Relaxed structures from a DFT study of interstitial Cu at the Cd core of the 30° Shockley partial in CdTe (F-43m)

They can include metastable forms and reference structures, such as a clean host or a free molecule. Learned potentials proposed many of the starting structures, and made any amorphous part.

The defect in the dipole's cell (Cd288CuTe288, charge +1), relaxed in r2SCAN:
577
Lattice="24.8616 -22.7179 1.0841 23.4425 22.7179 -1.3517 0 0 18.5481" pbc="T T T"
Cd 33.18 11.889 -0.667
Te 30.522 10.899 -0.554
Cd 17.084 11.747 -0.554
Te 17.123 14.613 -0.552
Te 27.895 7.084 -0.455
Cd 22.485 7.998 -0.454
Cd 30.535 8.082 -0.544
Te 22.479 10.843 -0.49
Cd 25.151 11.802 -0.493
Te 25.174 14.639 -0.465
Cd 19.814 15.548 -0.474
Cd 27.848 15.619 -0.508
Cd 27.963 4.254 -0.36
Te 19.879 18.401 -0.392
Te 27.896 18.449 -0.421
Cd 22.576 19.369 -0.373
Te 30.879 -0.52 -0.132
Cd 17.451 0.373 -0.054
Cd 25.52 0.465 -0.136
Cd 33.483 0.5 -0.12
Te 20.361 -4.249 0.128
Cd 31.1 -3.367 0.109
Cd 23.018 -3.312 0.061
Te 36.621 -4.221 0.206
Te 17.77 -8.031 0.342
Cd 36.599 -7.114 0.324
Cd 15.048 -3.242 0.344
Cd 12.421 -7.064 0.612
Cd 39.333 -3.407 0.604
Te 9.741 -8.022 0.732
Te 12.402 -4.273 0.689
Cd 7.135 -3.276 0.849
Te 39.596 -0.52 0.898
Te 47.584 -0.503 0.854
Cd 44.942 0.464 0.913
Te 7.23 -0.446 0.963
Cd 4.596 0.502 1.087
Te 4.867 3.334 1.326
Cd 7.593 4.251 1.337
Cd 39.969 4.388 1.304
Te 7.652 7.104 1.441
Te 39.933 7.183 1.398
Cd 37.24 0.724 1.572
Te 13.12 3.178 1.615
Te 37.268 3.486 1.614
Cd 10.371 7.969 1.553
Cd 34.561 8.164 1.613
Te 34.539 10.962 1.644
Cd 13.069 11.77 1.641
Te 15.763 7.031 1.733
Cd 15.779 4.164 1.781
Cd 31.876 4.389 1.767
Te 31.91 7.176 1.793
Cd 18.439 7.969 1.818
Te 18.443 10.828 1.771
Te 26.505 10.868 1.826
Cd 21.123 11.771 1.825
Cd 29.166 11.849 1.766
Te 21.155 14.62 1.845
Te 29.182 14.672 1.804
Te 21.268 3.298 1.933
Te 23.859 7.078 1.873
Cd 26.518 8.037 1.851
Cd 23.838 15.58 1.857
Te 23.894 18.421 1.939
Cd 26.58 19.403 1.905
Cd 13.596 0.309 1.985
Te 29.323 3.283 1.98
Cd 23.926 4.24 1.963
Te 26.883 -0.492 2.193
Te 34.872 -0.522 2.206
Cd 29.53 0.447 2.171
Cd 21.511 0.471 2.174
Te 18.877 -0.485 2.259
Cd 24.397 -18.446 2.442
Te 24.385 -4.257 2.384
Te 32.495 -4.281 2.443
Cd 27.051 -3.331 2.375
Te 21.705 -19.424 2.515
Te 24.467 -15.611 2.528
Cd 27.159 -14.662 2.5
Te 27.174 -11.819 2.524
Cd 29.863 -10.896 2.541
Te 21.785 -8.027 2.542
Te 29.85 -8.044 2.496
Cd 24.457 -7.092 2.484
Cd 35.185 -3.406 2.49
Cd 19.012 -3.307 2.453
Cd 19.186 -14.609 2.616
Te 35.244 -11.877 2.622
Cd 21.828 -10.852 2.566
Cd 32.538 -7.149 2.552
Te 16.375 -4.28 2.628
Te 19.148 -11.796 2.663
Te 37.947 -8.068 2.654
Cd 16.429 -7.086 2.669
Cd 13.781 -10.829 2.841
Cd 40.645 -7.174 2.848
Te 13.759 -8.027 2.913
Te 40.7 -4.301 2.921
Cd 43.416 -3.378 3.012
Cd 11.125 -3.271 3.033
Cd 8.412 -7.065 3.058
Te 8.441 -4.251 3.148
Te 43.591 -0.524 3.223
Cd 40.985 0.497 3.219
Te 11.189 -0.469 3.326
Cd 8.578 0.535 3.263
Te 3.262 -0.474 3.397
Cd 0.616 0.479 3.449
Te 41.164 3.308 3.617
Te 8.947 3.344 3.662
Cd 38.598 8.143 3.714
Cd 11.718 4.172 3.863
Cd 35.891 4.452 3.886
Te 11.7 7.04 3.896
Te 35.905 7.228 3.936
Cd 14.397 7.943 4.048
Te 14.408 10.82 3.974
Cd 33.182 11.893 3.972
Te 17.214 3.278 4.145
Cd 30.51 8.103 4.105
Te 22.479 10.849 4.148
Te 30.518 10.915 4.086
Cd 17.09 11.753 4.087
Cd 25.151 11.808 4.146
Te 17.125 14.617 4.086
Cd 27.849 15.622 4.129
Te 33.299 3.285 4.199
Cd 19.879 4.22 4.241
Te 19.816 7.066 4.151
Te 27.879 7.094 4.178
Cd 22.487 8.007 4.187
Te 25.174 14.644 4.173
Cd 19.817 15.549 4.165
Te 19.879 18.403 4.245
Te 27.896 18.451 4.213
Te 25.301 3.294 4.296
Cd 27.935 4.27 4.269
Cd 22.577 19.368 4.265
Te 14.906 -0.501 4.496
Te 22.878 -0.483 4.502
Te 30.88 -0.525 4.512
Cd 33.5 0.442 4.529
Cd 25.522 0.464 4.499
Cd 17.527 0.469 4.581
Cd 28.405 -18.446 4.733
Te 28.421 -4.271 4.705
Cd 31.099 -3.375 4.746
Cd 23.026 -3.314 4.698
Te 25.703 -19.406 4.755
Cd 20.425 -18.436 4.839
Te 28.485 -15.602 4.816
Cd 31.189 -14.681 4.848
Cd 23.152 -14.65 4.85
Cd 25.833 -10.878 4.841
Te 25.806 -8.038 4.806
Cd 28.484 -7.119 4.807
Te 20.372 -4.26 4.77
Te 36.623 -4.233 4.841
Te 20.463 -15.61 4.931
Te 23.15 -11.818 4.882
Te 31.211 -11.826 4.862
Cd 33.913 -10.936 4.942
Te 33.914 -8.062 4.878
Cd 20.438 -7.082 4.864
Cd 15.031 -3.276 4.946
Cd 17.811 -10.849 4.989
Te 17.774 -8.038 4.983
Cd 36.6 -7.127 4.958
Te 15.124 -11.775 5.15
Cd 12.424 -7.072 5.249
Cd 39.332 -3.416 5.242
Te 12.398 -4.272 5.348
Te 9.741 -8.017 5.37
Cd 7.138 -3.28 5.476
Te 39.602 -0.523 5.538
Te 47.58 -0.504 5.493
Te 7.246 -0.449 5.587
Cd 44.94 0.463 5.553
Cd 4.609 0.502 5.722
Cd 12.496 0.304 5.827
Cd 40.013 4.432 5.942
Te 4.877 3.333 5.962
Cd 7.608 4.245 5.994
Te 39.908 7.206 6.041
Te 7.657 7.099 6.086
Cd 37.246 0.706 6.213
Te 13.035 3.168 6.183
Cd 10.38 7.949 6.236
Te 37.185 3.484 6.305
Cd 34.538 8.154 6.261
Te 34.537 10.953 6.28
Cd 13.064 11.774 6.28
Cd 15.745 4.069 6.44
Te 15.739 6.967 6.375
Te 31.891 7.162 6.42
Te 18.435 10.808 6.41
Cd 29.163 11.852 6.411
Te 29.177 14.673 6.443
Cu 34.533 3.51 6.489
Cd 31.82 4.373 6.491
Te 23.859 7.078 6.511
Cd 18.407 7.944 6.46
Cd 26.515 8.04 6.497
Te 26.503 10.87 6.465
Cd 21.113 11.761 6.465
Te 21.152 14.613 6.483
Cd 23.834 15.577 6.496
Cd 26.583 19.401 6.543
Te 21.274 3.297 6.576
Te 29.282 3.269 6.597
Cd 23.93 4.241 6.606
Te 23.896 18.419 6.577
Te 26.875 -0.498 6.831
Cd 29.523 0.434 6.818
Cd 21.521 0.468 6.808
Te 34.886 -0.551 6.851
Te 18.887 -0.48 6.891
Te 24.384 -4.26 7.025
Cd 27.05 -3.336 7.015
Te 21.699 -19.425 7.149
Cd 24.392 -18.447 7.077
Cd 27.155 -14.662 7.135
Te 29.847 -8.045 7.131
Cd 24.455 -7.095 7.123
Te 32.492 -4.285 7.08
Cd 35.189 -3.441 7.133
Cd 18.996 -3.306 7.073
Te 24.464 -15.612 7.162
Te 27.171 -11.819 7.159
Cd 21.826 -10.855 7.206
Cd 29.86 -10.897 7.175
Te 21.784 -8.03 7.184
Cd 32.536 -7.153 7.184
Cd 19.18 -14.611 7.257
Te 35.246 -11.89 7.272
Te 19.145 -11.799 7.303
Te 37.946 -8.065 7.295
Cd 16.427 -7.073 7.298
Te 16.361 -4.271 7.259
Cd 13.779 -10.831 7.482
Cd 40.644 -7.174 7.487
Te 13.76 -8.029 7.552
Te 40.7 -4.301 7.56
Cd 43.416 -3.378 7.65
Cd 8.407 -7.065 7.699
Cd 11.086 -3.213 7.665
Te 8.426 -4.254 7.786
Te 43.593 -0.524 7.863
Cd 8.643 0.429 7.902
Cd 40.986 0.493 7.867
Te 3.266 -0.476 8.028
Cd 0.62 0.478 8.083
Te 11.234 -0.483 8.155
Te 41.144 3.308 8.246
Te 8.929 3.281 8.311
Cd 38.606 8.151 8.396
Cd 11.702 4.028 8.523
Te 11.709 6.945 8.549
Te 35.904 7.261 8.584
Te 14.402 10.809 8.607
Cd 33.18 11.89 8.609
Cd 14.378 7.931 8.672
Cd 30.514 8.095 8.748
Te 30.518 10.907 8.723
Cd 17.085 11.746 8.721
Te 17.123 14.612 8.723
Te 17.202 3.227 8.79
Te 33.296 3.283 8.797
Cd 35.885 4.498 8.757
Te 19.813 7.054 8.783
Te 27.881 7.091 8.817
Cd 22.482 8 8.825
Te 22.478 10.843 8.785
Cd 25.149 11.805 8.787
Te 25.173 14.641 8.811
Cd 19.815 15.547 8.8
Cd 27.848 15.62 8.771
Te 25.302 3.293 8.936
Cd 19.851 4.203 8.872
Cd 27.938 4.267 8.912
Te 19.879 18.4 8.882
Te 27.895 18.45 8.854
Cd 22.576 19.369 8.901
Te 14.866 -0.554 8.961
Te 22.873 -0.482 9.144
Cd 25.518 0.463 9.139
Te 30.884 -0.524 9.15
Cd 17.45 0.373 9.22
Cd 33.505 0.443 9.159
Te 28.424 -4.272 9.343
Cd 23.017 -3.314 9.335
Te 25.703 -19.406 9.387
Cd 28.405 -18.448 9.364
Te 25.808 -8.039 9.444
Cd 28.486 -7.12 9.446
Te 20.36 -4.25 9.402
Cd 31.101 -3.375 9.388
Cd 20.409 -18.44 9.47
Te 28.481 -15.603 9.45
Cd 23.151 -14.653 9.486
Cd 31.18 -14.675 9.481
Te 23.151 -11.821 9.519
Te 31.208 -11.821 9.497
Cd 25.833 -10.879 9.479
Te 33.913 -8.05 9.515
Cd 20.434 -7.072 9.502
Te 36.626 -4.231 9.489
Te 20.461 -15.614 9.566
Cd 33.907 -10.92 9.573
Cd 17.813 -10.84 9.63
Te 17.77 -8.029 9.617
Cd 36.601 -7.124 9.602
Cd 15.047 -3.242 9.618
Te 15.127 -11.767 9.791
Cd 12.421 -7.065 9.887
Cd 39.337 -3.407 9.881
Te 9.741 -8.022 10.005
Te 12.402 -4.273 9.963
Cd 7.135 -3.276 10.122
Te 47.584 -0.503 10.129
Te 39.6 -0.52 10.18
Te 7.231 -0.446 10.237
Cd 44.943 0.463 10.194
Cd 4.596 0.501 10.36
Te 4.867 3.333 10.598
Cd 7.592 4.25 10.61
Cd 39.972 4.391 10.602
Te 7.651 7.104 10.715
Te 39.934 7.185 10.687
Cd 37.242 0.73 10.837
Cd 10.37 7.969 10.828
Te 13.12 3.178 10.89
Cd 34.551 8.175 10.928
Te 34.535 10.97 10.923
Cd 13.068 11.77 10.917
Te 37.275 3.492 10.96
Te 15.763 7.03 11.008
Te 31.911 7.152 11.049
Te 18.443 10.827 11.047
Cd 15.779 4.163 11.058
Te 23.859 7.077 11.149
Cd 18.439 7.969 11.095
Cd 26.519 8.035 11.14
Te 26.505 10.866 11.103
Cd 21.122 11.771 11.102
Cd 29.167 11.846 11.052
Te 21.155 14.62 11.119
Te 29.182 14.67 11.081
Cd 23.837 15.58 11.133
Te 21.269 3.298 11.209
Te 29.315 3.276 11.221
Cd 23.927 4.239 11.245
Cd 31.886 4.365 11.211
Te 23.895 18.421 11.214
Cd 26.58 19.404 11.18
Cd 13.596 0.309 11.259
Cd 21.511 0.471 11.448
Te 18.877 -0.486 11.533
Te 26.88 -0.495 11.466
Te 34.882 -0.521 11.493
Cd 29.526 0.444 11.458
Cd 24.391 -18.447 11.709
Te 24.384 -4.258 11.658
Te 32.496 -4.28 11.721
Cd 19.012 -3.307 11.727
Cd 27.05 -3.333 11.651
Te 21.697 -19.424 11.777
Te 24.465 -15.611 11.798
Cd 27.157 -14.662 11.773
Te 27.174 -11.819 11.797
Cd 21.829 -10.852 11.841
Cd 29.863 -10.896 11.814
Te 21.785 -8.027 11.816
Te 29.85 -8.044 11.77
Cd 24.457 -7.093 11.759
Cd 32.538 -7.149 11.827
Cd 35.187 -3.407 11.771
Cd 19.188 -14.608 11.896
Te 35.244 -11.877 11.897
Te 19.149 -11.796 11.939
Te 37.947 -8.068 11.935
Cd 16.428 -7.085 11.945
Te 16.375 -4.28 11.903
Cd 13.781 -10.829 12.127
Cd 40.644 -7.173 12.124
Te 13.759 -8.026 12.189
Te 40.7 -4.3 12.199
Cd 8.412 -7.066 12.333
Cd 43.417 -3.379 12.287
Cd 11.125 -3.271 12.308
Te 8.441 -4.251 12.421
Te 43.593 -0.527 12.5
Cd 8.578 0.535 12.537
Cd 40.99 0.507 12.508
Te 11.189 -0.47 12.601
Te 3.263 -0.474 12.672
Cd 0.618 0.48 12.724
Te 8.946 3.344 12.936
Te 41.188 3.312 12.897
Cd 38.6 8.134 13.02
Cd 11.717 4.172 13.138
Te 11.7 7.04 13.17
Te 35.91 7.224 13.219
Te 14.407 10.82 13.25
Cd 35.857 4.436 13.273
Cd 14.397 7.943 13.323
Cd 33.178 11.894 13.254
Te 17.216 3.278 13.42
Te 19.818 7.066 13.427
Cd 30.538 8.074 13.39
Te 22.48 10.847 13.423
Te 30.523 10.893 13.36
Cd 17.09 11.753 13.361
Cd 25.153 11.805 13.424
Te 17.125 14.616 13.361
Te 25.174 14.642 13.448
Cd 19.817 15.549 13.44
Cd 27.849 15.621 13.406
Te 33.295 3.312 13.453
Cd 19.882 4.219 13.519
Cd 27.961 4.253 13.545
Te 27.894 7.082 13.45
Cd 22.49 8.005 13.466
Te 19.881 18.401 13.521
Te 27.896 18.45 13.487
Cd 22.578 19.369 13.54
Te 25.315 3.294 13.569
Te 14.906 -0.501 13.771
Te 22.877 -0.483 13.776
Te 30.88 -0.519 13.789
Cd 25.522 0.465 13.773
Cd 33.484 0.499 13.793
Cd 17.527 0.469 13.856
Te 25.701 -19.404 14.022
Cd 28.404 -18.445 14.005
Te 20.373 -4.259 14.044
Te 28.423 -4.269 13.979
Cd 31.099 -3.366 14.024
Cd 23.026 -3.313 13.973
Cd 20.437 -18.433 14.114
Te 28.486 -15.602 14.089
Cd 31.189 -14.68 14.122
Cd 23.158 -14.647 14.124
Te 31.211 -11.825 14.136
Cd 25.836 -10.875 14.115
Te 25.808 -8.036 14.08
Cd 20.438 -7.082 14.139
Cd 28.486 -7.116 14.082
Te 36.622 -4.223 14.123
Te 20.473 -15.608 14.205
Te 23.154 -11.815 14.156
Cd 33.914 -10.934 14.216
Te 33.915 -8.059 14.153
Cd 36.598 -7.117 14.236
Cd 15.031 -3.276 14.221
Cd 17.812 -10.85 14.267
Te 17.775 -8.038 14.258
Te 15.128 -11.78 14.428
Cd 12.422 -7.073 14.526
Cd 39.333 -3.4 14.516
Te 9.739 -8.016 14.646
Te 12.397 -4.272 14.622
Cd 7.138 -3.281 14.751
Te 39.59 -0.514 14.813
Te 47.584 -0.504 14.767
Cd 44.943 0.463 14.828
Te 7.246 -0.449 14.861
Cd 4.609 0.503 14.996
Cd 12.496 0.303 15.101
Te 4.875 3.334 15.234
Cd 39.962 4.382 15.229
Cd 7.607 4.245 15.268
Te 39.937 7.18 15.316
Te 7.657 7.1 15.36
Cd 37.238 0.753 15.481
Te 13.035 3.167 15.457
Cd 10.38 7.95 15.51
Cd 34.536 8.151 15.542
Te 37.258 3.51 15.557
Te 15.739 6.966 15.649
Te 34.537 10.953 15.556
Cd 13.063 11.777 15.554
Cd 15.745 4.068 15.714
Te 31.907 7.114 15.696
Cd 18.406 7.943 15.734
Te 18.435 10.808 15.684
Te 26.507 10.861 15.738
Cd 21.113 11.76 15.739
Cd 29.168 11.842 15.681
Te 29.179 14.665 15.716
Cd 31.937 4.295 15.773
Te 23.868 7.076 15.786
Cd 26.531 8.028 15.77
Te 21.152 14.612 15.757
Cd 23.834 15.577 15.77
Cd 26.583 19.401 15.817
Te 21.284 3.298 15.851
Te 29.318 3.288 15.875
Cd 23.944 4.239 15.881
Te 23.896 18.419 15.851
Te 26.875 -0.496 16.104
Te 34.874 -0.504 16.121
Cd 21.523 0.469 16.082
Cd 29.515 0.461 16.087
Te 18.889 -0.479 16.165
Te 24.385 -4.258 16.299
Cd 18.996 -3.305 16.347
Cd 27.051 -3.332 16.288
Te 21.713 -19.425 16.422
Cd 24.402 -18.445 16.35
Te 24.47 -15.609 16.436
Cd 27.159 -14.659 16.409
Te 27.175 -11.816 16.433
Cd 29.863 -10.892 16.449
Te 29.851 -8.04 16.406
Cd 24.457 -7.092 16.397
Te 32.498 -4.275 16.354
Cd 35.185 -3.387 16.402
Cd 19.187 -14.61 16.532
Te 35.246 -11.889 16.545
Cd 21.83 -10.852 16.48
Te 21.786 -8.027 16.458
Cd 32.539 -7.142 16.458
Te 16.362 -4.271 16.533
Te 19.151 -11.798 16.578
Te 37.945 -8.063 16.569
Cd 16.427 -7.073 16.573
Cd 13.778 -10.833 16.757
Te 13.761 -8.03 16.826
Cd 40.643 -7.17 16.76
Te 40.699 -4.298 16.832
Cd 43.415 -3.377 16.923
Cd 11.085 -3.213 16.939
Cd 8.405 -7.066 16.975
Te 8.425 -4.255 17.061
Te 43.591 -0.525 17.134
Cd 40.986 0.507 17.133
Cd 8.643 0.429 17.176
Te 3.267 -0.475 17.303
Te 11.233 -0.483 17.43
Cd 0.621 0.479 17.358
Te 41.188 3.311 17.528
Te 8.928 3.282 17.584
Cd 38.601 8.136 17.64
Cd 11.701 4.028 17.796
Te 11.708 6.945 17.822
Te 35.912 7.222 17.844
Cd 35.86 4.434 17.875
Cd 14.378 7.931 17.945
Te 14.402 10.809 17.88
Te 17.204 3.227 18.063
Te 33.297 3.315 18.111
Cd 19.853 4.203 18.143
Te 19.814 7.054 18.056
Te 14.866 -0.553 18.235
Te 25.317 3.295 18.214
Te 22.874 -0.481 18.419
Cd 28.407 -18.447 18.639
Te 28.424 -4.27 18.616
Te 25.705 -19.405 18.665
Cd 20.436 -18.434 18.747
Te 28.482 -15.602 18.726
Te 25.809 -8.037 18.717
Cd 28.488 -7.117 18.719
Te 20.474 -15.609 18.841
Cd 31.181 -14.674 18.755
Cd 23.16 -14.648 18.761
Te 23.156 -11.817 18.794
Te 31.209 -11.82 18.772
Cd 25.837 -10.876 18.753
Cd 33.908 -10.917 18.846
Te 33.914 -8.048 18.788
Cd 20.433 -7.072 18.776
Cd 17.81 -10.843 18.9
Te 15.128 -11.778 19.062
